At the HSE06 level, Mg replacing Al (MgAl) in α-Al2O3 [R-3c, rhombohedral] (remark: a lower state may be missing; the carriers may be the host's own; a charge may not be stable; the host's gap may be too narrow; not checked against measurements) shows an ε(+/0) − Ev of 0.43 eV and an Ec − ε(+/0) of 7.68 eV. According to transition-state theory on rev-vdW-DF2//r2SCAN+rVV10, aniline adsorbed on Cl-passivated Si(100)-2×1 with each dimer atom bonded to one Cl (10 Pa gas pressure, 1.18 nm² cell) (remark: not checked against measurements) has a log10 of the equilibrium site occupancy (fraction of sites) by the intact molecule at 250 °C, neglecting reactions of -9.5. At the LAK on r2SCAN geometries level, an O atom (bonded to 2 Ga and 2 Zn; 3.48 Å from the defect) at an O vacancy (charge 0; the missing O was bonded to 2 In, 1 Ga and 1 Zn; nearest metals In at 1.9 Å, Zn at 2.0 Å, Ga at 2.0 Å, In at 2.1 Å and Zn at 3.3 Å) in amorphous InGaZnO4 (a-InGaZnO4) (remark: such values missed their lab check; a learned potential made the glass; the sign means little, as η is near 1) shows a ¹⁷O quadrupolar coupling constant C_Q of -3.30 MHz. At the rev-vdW-DF2 on r2SCAN+rVV10 geometries level, one H2O molecule in amorphous SiOₓ with x = 1.75 (modelled as Si40O70) (at one cell's lowest site, centred 2.84 Å from the nearest atom of the undisturbed glass, closest contact H to O 2.13 Å) (remark: not checked against measurements; the glass is a bond-switching model) shows a binding energy of the dissolved species in the host (free gas as zero, negative if bound) of -0.42 eV.